DFT results

ordered Cs₁.₅K₀.₂₅Na₀.₂₅S (I-42m, tetragonal) | LDA | volume 37.6 Å³ per atom
Cu₂Ru₃O₈(100) surface (C2/m, monoclinic), 14.1 Å film | PBEsol | density of states within about 0.2 eV of the Fermi level 0.652 states/eV per atom | spin polarisation near the Fermi level -26.00 % | largest spin moment on one atom 0.773 μB